Simulation summary

formula  space group  case  functional  specific surface energy [J m⁻²]
Ba2GaSn6  Fm-3m  (110) surface, 14.4 Å film  GGA-PBEsol  0.44